First-principles data

r2SCAN+rVV10, for the best-conducting or the mean polarisation gives KIn2Sb2 (space group P63/mmc) (remark: above a zero of ε1 at 0.83 eV that is too damped to count) an energy of the lowest plasmon for the best-conducting or the mean polarisation of 11.35 eV.
r2SCAN, for the best-conducting or the mean polarisation predicts that Mn5Ge (space group Cmmm) (remark: above a zero of ε1 at 1.50 eV that is too damped to count) has an energy of the lowest plasmon for the best-conducting or the mean polarisation of 16.56 eV.
r2SCAN, for the best-conducting or the mean polarisation predicts that Sc3GeTe2 (space group R-3m) (remark: above a zero of ε1 at 0.79 eV that is too damped to count) has an energy of the lowest plasmon for the best-conducting or the mean polarisation of 16.43 eV.
r2SCAN, for the best-conducting or the mean polarisation gives Ni2BiS (space group Pmma) (remark: above a zero of ε1 at 1.54 eV that is too damped to count) an energy of the lowest plasmon for the best-conducting or the mean polarisation of 18.48 eV.
r2SCAN, for the best-conducting or the mean polarisation gives TiTaSi (space group Fddd) (remark: above a zero of ε1 at 1.14 eV that is too damped to count) an energy of the lowest plasmon for the best-conducting or the mean polarisation of 20.29 eV.
r2SCAN, for the best-conducting or the mean polarisation predicts that Mg2Ni3Zn (space group R-3m) has an energy of the lowest plasmon for the best-conducting or the mean polarisation of 12.48 eV.
r2SCAN+rVV10, for the best-conducting or the mean polarisation predicts that FeGa2Al6 (space group P-62m) (remark: above a zero of ε1 at 1.27 eV that is too damped to count) has an energy of the lowest plasmon for the best-conducting or the mean polarisation of 16.41 eV.
r2SCAN, for the best-conducting or the mean polarisation gives Zr2TaC3 (space group Immm) (remark: above a zero of ε1 at 1.55 eV that is too damped to count) an energy of the lowest plasmon for the best-conducting or the mean polarisation of 17.00 eV.
r2SCAN+rVV10, for the best-conducting or the mean polarisation gives RuRh2 (space group I4/mmm) an energy of the lowest plasmon for the best-conducting or the mean polarisation of 9.55 eV.
r2SCAN, for the best-conducting or the mean polarisation predicts that Y3CBi (space group Cmmm) (remark: above a zero of ε1 at 1.07 eV that is too damped to count) has an energy of the lowest plasmon for the best-conducting or the mean polarisation of 14.87 eV.
PBEsol, for the best-conducting or the mean polarisation predicts that MnP-type nickel monosilicide (wavelength: 555, thickness: 10) (remark: above a zero of ε1 at 1.23 eV that is too damped to count) has an energy of the lowest plasmon for the best-conducting or the mean polarisation of 20.05 eV.
r2SCAN, for the best-conducting or the mean polarisation gives Sr3Os2O9 (space group R-3m) an energy of the lowest plasmon for the best-conducting or the mean polarisation of 0.91 eV.